Computed values

[r²SCAN] monoclinic LuO(OH) (No. 11): mean Bader charge (Lu) = 2.21 e, mean Bader charge (O) = -1.39 e, mean Bader charge (H) = 0.56 e
[r²SCAN] tetragonal HfTiZnGa (No. 119): states at Fermi level with spin-orbit coupling = 0.59 per eV per atom